First-principles data

FeNbO2Se2 [P2/m], spins alternating (100) planes by rev-vdW-DF2 -> volume 15.9 Å³/atom
Pb2TiSnO6 [P4/mmm] by MACE-MPA-0 (machine-learned potential) -> volume 13.2 Å³/atom